First-principles data

Calculations on the reaction Si-O + H2O → Si-OH + H-O of one molecule with one Si-O bond in amorphous SiO2 of ordinary density, built by bond switching (at one 1.62 Å bond picked for a low transition state, with the attacked Si bonded to 4 O, and the leaving O to 2 Si at an angle of 122° to the bond) with r²SCAN on r²SCAN+rVV10 geometries (remark: barely checked against measurements; the glass is a bond-switching model; probably about 0.2 eV too low, to judge by coupled cluster on molecules; the attacked bond doesn't fully break) yield an E_TS (vs. free gas + empty glass) of 0.48 eV and an energy barrier relative to the most stable pre-reaction complex at the bond of 0.89 eV.